SrH2 (Fm-3m) by WC => E<sub>form</sub> -0.55 eV atom⁻¹; vs experiment: SrH2 (orthorhombic, Pnma): formation enthalpy -176.8 kJ/mol